At the GGA-PBE level, chalcopyrite MgSiP2 (I-42d) shows a directionally averaged hole effective mass (harmonic mean) of 0.345 m₀.
At the GGA-PBEsol level, orthorhombic SrSnZr₂O₆ (#25) (remark: doubtful) shows a directionally averaged hole effective mass (harmonic mean) of 2.057 m₀.
According to SCAN, BaSrTi2O6 (Pmm2) has a directionally averaged hole effective mass (harmonic mean) of 1.204 m₀.
At the mBJ level, rhombohedral TiSi₄C₅ (#160) shows a directionally averaged hole effective mass (harmonic mean) of 0.786 m₀.